Calculated properties

With HSE06+SOC, we obtain for holes in In8As7P [F-43m] a thermopower at 600 K for a doping level of 1e+18 cm⁻³ of 517 μV K⁻¹, a thermopower at 600 K for a doping level of 1e+19 cm⁻³ of 353 μV K⁻¹, a thermopower at 600 K for a doping level of 1e+20 cm⁻³ of 179 μV K⁻¹ and a thermopower at 600 K for a doping level of 1e+21 cm⁻³ of 72 μV K⁻¹.
With r²SCAN+rVV10, we obtain for ordered ZnSnSb0.5P1.5 [C2, #5] (remark: without LO-TO splitting) a highest Γ-point phonon frequency of 339 1/cm.